Crystal  System  Method  Remark  ¹⁷O NMR quadrupolar coupling parameter C_Q [MHz]
amorphous InGaZnO4 of low density (5.53 g/cm³)  O atom (bonded to 2 In and 1 Ga; 2.76 Å from the defect) at an O vacancy holding two H (charge 0; as two H on metals; the missing O was bonded to 3 In and 1 Ga; nearest metals Ga at 1.9 Å, In at 2.3 Å, In at 2.4 Å, In at 2.8 Å and In at 3.6 Å)  HSE06 on r²SCAN geometries  such values missed their lab check; a learned potential made the glass; includes a lasting rearrangement of the glass; the sign means little, as η is near 1  4.64